Calculated properties

At the DD-PBE0 on HSE06 geometries level, a tungsten-for-gallium substitution (WGa) in wurtzite GaN (charge +2, spin 1/2, about Cs symmetry, nucleus: Ga with 4 N at 1.91 to 2.06 Å, 3.2 Å from the atom with the most spin, mean of 2 alike) shows a CQ(⁶⁹Ga) of 36.8 MHz and a net unpaired spin inside the atomic Voronoi polyhedron of 0.004 electrons.